Calculations on Bi substituting for Mo in W2TiMoTe8 (P1) (1 in 4) with HSE yield an average DOS within approximately ±0.4 eV of the Fermi level of 0.311 states/eV per atom. With vdW-DF2, we obtain for a Fe_Cr center in CuAl2-type Cr2B (1 of 16 replaced) an average DOS within approximately ±0.4 eV of the Fermi level of 0.906 states/eV per atom. With r²SCAN, we obtain for a Sb_Ge center (4-fold site) in Ba2Au4ZnGe3 (P-4m2) (6.67% Sb-doped) a lattice parameter a of 4.653 Å, a cell length c of 10.54 Å, an average of the 4 shortest interatomic distances from the doping site of 2.791 Å and a change in cell volume per atom of 0.707 %. With r2SCAN+rVV10+SOC, we obtain for a (11-20)-oriented surface of Hf2ZrNbN3 (R3m) (7.9 Å slab) an average DOS within approximately ±0.2 eV of the Fermi level of 0.516 states/eV per atom. With GGA-PBEsol, we obtain for the (11-20) surface of Cd4SnS3Te2 (R3m) (8.3 Å film) (remark: doubtful: the cells may differ in a second way, such as a distortion that only some of them made, so their differences needn't come from the stated change) a specific surface energy of 0.23 J/m^2. Calculations on an As_S center (next to 3 Mo) in TiMo3S2Se6 (Cm) (1 of 4 replaced) with DFT-LDA yield an average DOS within approximately ±0.4 eV of the Fermi level of 0.471 states/eV per atom. Calculations on ScTeI (Pmmn) with rVV10 yield a reciprocal of the direction-averaged inverse hole effective mass of 0.331 m_0. With PBEsol+DMFT, we obtain for Sb substituting for As in VPd5As (P4/mmm) (1 in 4) a long-time d-shell moment in the paramagnet (maximum over sites) of 2.342 Bohr magnetons and a largest instantaneous d-shell moment m_inst of 2.746 Bohr magnetons. Calculations on a (1 1 0)-oriented surface of TiMnPtAl (F-43m) (8.5 Å slab) with HISS yield a highest spin magnetic moment among all atomic sites of 4.516 Bohr magnetons. Calculations on ordered Mg0.4Cd0.4Zn0.2S (Cm) with r²SCAN (remark: doubtful) yield a reciprocal of the direction-averaged inverse hole effective mass of 0.571 m_0. With r²SCAN, we obtain for Sc2Ir3Zn (P-3m1) an average DOS within approximately ±0.2 eV of the Fermi level of 0.305 states/eV per atom. Calculations on a Ge_Sn center in stannite Cu2HgSnTe4 (1 of 4 replaced) with DFT-LDA (remark: doubtful: it includes the strain energy of another functional's geometry) yield an energy of substitution of 0.29 eV.